First-principles data

Formula & Symmetry & Functional & Formation energy [eV/atom] \\
\hline
Ca$_{2}$AuAs & Fm$\bar{3}$m & r²SCAN & -1.09 \\
K$_{2}$PdC$_{2}$ & P6$_{3}$/mmc & r²SCAN & -0.02 \\
LuHf$_{2}$TaO$_{8}$ & P2 & r²SCAN & -3.61 \\
CsLiWO$_{4}$ & I$\bar{4}$ & r²SCAN & -2.35 \\